Within a photodiode's simulation (drift-diffusion, with HSE06's gap and AMSET on r²SCAN's bands), tetragonal CuCd₂GaTe₄ (I4̄, No. 82) (wavelength: 470, thickness: 500, diameter: 20, bias: 1.2, gap: HSE06, bands: semilocal) is found to have a quantum efficiency at 470 nm of 100 % and a saturation current density of 7346.4 A/cm².